amorphous-phase TiSi2O6, reaction Si-O + NH3 → Si-NH2 + H-O of one molecule with one Si-O bond, single typical site: bond length 1.61 Å, Si under attack with 4 O neighbors, departing O with 2 Si neighbors and a bond angle of 134° by r2SCAN on r2SCAN+rVV10 geometries (remark: the same calculation in r2SCAN+rVV10 missed its lab check on reaction energies; a learned potential made the glass; other bonds change too; the search is unsure in glasses with a metal; the attacked bond doesn't fully break; counted from a lower form of the glass) → energy change on reaction, starting from the free gas and the gas-free glass (negative when favoured) 1.15 eV
reaction Ru(cymene)(chd)* → Ru(chd)* + cymene* on Ru(10-11), chd: 1,3-cyclohexadiene, cymene: p-cymene by RPBE//rev-vdW-DF2 (remark: this method puts whole depositions too far uphill; an adsorbate's ring lies on the surface, and has nearly left its metal) → reaction energy relative to isolated adsorbed species, without coadsorbate interactions -2.82 eV
the reaction Mo(CH2CHCH2)(CO)2* → Mo(CH2CHCH2)(CO)* + CO* on Mo(111) by optB88-vdW//rev-vdW-DF2 (remark: this method puts whole depositions too far uphill) → reaction energy relative to isolated adsorbed species, without coadsorbate interactions 0.08 eV
amorphous Nb2O5, reaction Nb-O + HF → Nb-F + H-O of one molecule with one Nb-O bond, at one 1.9 Å bond picked as typical, with the attacked Nb bonded to 6 O, and the leaving O to 3 Nb at angles of 106° and 131° to the bond by rev-vdW-DF2 on r2SCAN+rVV10 geometries (remark: the same calculation in r2SCAN+rVV10 missed its lab check on reaction energies; a learned potential made the glass; the search is unsure in glasses with a metal; the attacked bond doesn't fully break) → energy change on reaction, starting from the free gas and the gas-free glass (negative when favoured) 0.07 eV
the reaction H2* + Cl* → HCl* + H* on Si-terminated NiSi2(111) precovered with 9.5 Cl per nm², 1.15 nm² cell by rev-vdW-DF2 (remark: not checked against measurements; the surface itself rearranges) → reaction energy relative to isolated adsorbed species, without coadsorbate interactions 0.01 eV
amorphous SiO2 with 4.1 F/nm², etch step (*O)SiF3 + CF3(g) → *O• + SiF3(CF3)(g) (CF3• breaking the last Si-O back bond, from the Si side; once the site has reacted with 2 HF), initial Si site coordination: 3 F at 1.56/1.57/1.57 Å + 1 O at 1.60 Å, A_cell = 1.45 nm² by HSE06-D3(BJ)//r2SCAN+rVV10 with a CCSD(T) cluster correction (remark: not checked against measurements; one patch of a glass that a learned potential made; one site of one small amorphous model; other bonds change too; the surface is metastable, as it has a lower form) → energy change of reaction, separated reactants to products after desorption 3.15 eV, reaction energy with products still adsorbed, relative to the separated reactants 2.64 eV, desorption energy of the gaseous reaction product 0.51 eV
the reaction Ti(CH3)Cl3* → Ti(CH2)Cl3* + H* on Al-terminated Al3Ti(110) by rev-vdW-DF2 (remark: this method puts whole depositions too far uphill) → reaction energy relative to isolated adsorbed species, without coadsorbate interactions 0.45 eV
the reaction Ru(EtCp)2* + H* → Ru(EtCp)* + EtCpH* on Al/Ru-terminated RuAl(110), EtCpH: 1-ethylcyclopentadiene by optB88-vdW//rev-vdW-DF2 (remark: this method puts whole depositions too far uphill) → reaction energy relative to isolated adsorbed species, without coadsorbate interactions -1.41 eV
SiF(CH3)3* fragmentation step giving SiF(CH3)2* + CH3* on an Pt(111) slab by rev-vdW-DF2 (remark: not checked against measurements) → reaction energy relative to isolated adsorbed species, without coadsorbate interactions -1.01 eV
H2O* → OH* + H* on the Al-terminated NiAl(100) surface by r2SCAN+rVV10//rev-vdW-DF2 (remark: not checked against measurements) → reaction energy relative to isolated adsorbed species, without coadsorbate interactions -1.61 eV
(0001) surface of cobalt carrying 10.7 F per nm² on the terrace, etch step *CoF + *F → CoF2(g) (the Co is an adatom, and takes F from the terrace), A = 0.84 nm² per surface cell by rev-vdW-DF2//r2SCAN+rVV10 (remark: not checked against measurements) → ΔE_rxn (to adsorbed products) -0.36 eV, reaction energy to the adsorbed product in its most stable configuration found -0.75 eV
the reaction Mo(N(CH3)2)4* + H* → Mo(N(CH3)2)3* + HN(CH3)2* on Si-terminated hexagonal MoSi2(10-11) by r2SCAN+rVV10//rev-vdW-DF2 (remark: this method puts whole depositions too far uphill) → reaction energy relative to isolated adsorbed species, without coadsorbate interactions -1.36 eV
otherwise clean GaAs(110), reaction Ga(C2H5)2* → GaC2H5* + H* + C2H4(g) (β-hydride elimination; the group's β H atom goes to a surface Ga atom that is three or more bonds from its site) at two bonded surface atoms (Ga-H and As-Ga(C2H5)2), 1.35 nm² cell by rev-vdW-DF2//r2SCAN+rVV10 (remark: not checked against measurements) → reaction energy with products at infinite separation 1.26 eV, reaction energy with products still adsorbed 0.75 eV, energy cost of desorbing the gaseous product from the surface 0.51 eV
otherwise clean GaSb(110), reaction SiH3* → SiH2* + H* (decomposition of an adsorbed fragment; the group's H moves to a surface Ga atom that is two bonds from its site, and its Si atom bonds to a surface Sb atom that is bonded to its site) at two bonded surface atoms (Ga-SiH3 and Sb-H), 1.58 nm² cell by r2SCAN+rVV10 (remark: not checked against measurements) → ΔE_rxn 0.71 eV, best-site reaction energy to the product, among the sites sampled 0.64 eV
CH3C(O)2CHC(C)O(a) → CH3C(O)2CHCO(a) + C(a) on the iridium (100) surface by rev-vdW-DF2 (remark: not checked against measurements) → reaction energy relative to isolated adsorbed species, without coadsorbate interactions -0.73 eV
reaction Ni(tmeda)Cl2* + SiH3* → Ni(tmeda)Cl* + SiH3Cl* on Ni/Si-terminated NiSi(010) (axes b < a < c), tmeda: tetramethylethylenediamine by r2SCAN+rVV10//rev-vdW-DF2 (remark: this method puts whole depositions too far uphill; a pose with a barely broken bond is lower) → reaction energy relative to isolated adsorbed species, without coadsorbate interactions -0.21 eV